Calculations on HfTi2O6 (C222) with DFT (PBE) (remark: doubtful) yield a reciprocal of the direction-averaged inverse hole effective mass of 1.786 m₀. Calculations on Ga2TeSe (Pbcm) with DFT (PBE) yield a formation enthalpy of -0.34 eV per atom.